Simulation summary

compound  system  functional  remark  result
Sb 5-mer on Si(111) with a complete CH<sub>3</sub> termination of one CH<sub>3</sub> on every top Si atom  most stable structure located, not reacted with the substrate  r2SCAN+rVV10  this method missed its lab check  E<sub>b</sub>/n relative to isolated adatoms (positive = attractive) 2.07 eV; E_(N−1) + E<sub>1</sub> − E<sub>N</sub> (adsorbed clusters and isolated adatom) 1.47 eV; E<sub>b</sub>/n relative to isolated gas-phase atoms (positive = bound) 2.22 eV; fragmentation energy into adsorbed clusters of 3 and 2 atoms 2.43 eV
clean TiN(100) surface with an adsorbed Al_6 cluster  most stable structure located, not reacted with the substrate  r2SCAN+rVV10  this method missed its lab check  E<sub>b</sub>/n relative to isolated adatoms (positive = attractive) 0.62 eV; formation energy per atom relative to the bulk metal 0.28 eV; E<sub>b</sub>/n relative to isolated gas-phase atoms (positive = bound) 3.46 eV; fragmentation energy into adsorbed clusters of 4 and 2 atoms 0.50 eV; fragmentation energy into adsorbed clusters of 3 and 3 atoms 0.99 eV